At the r²SCAN level, La₃CuPbS₇ in P6₃, hexagonal shows a c13 of 45.65 GPa, a c33 of 43.58 GPa, a c44 of 29.67 GPa, a polycrystalline Poisson's ratio ν (Hill average) of 0.313, an isotropic aggregate V_P of 3.834 km/s and a transverse sound velocity v_t of the polycrystalline aggregate of 1.999 km/s.

At the HSE06+D3(BJ) level, Hf₂TaSe₄Te₂ in C2/m, monoclinic (+1.5% shear strain between [010] and [001]) shows a mean density of states in a window of roughly ±0.2 eV centred on E_F of 0.223 states/eV per atom.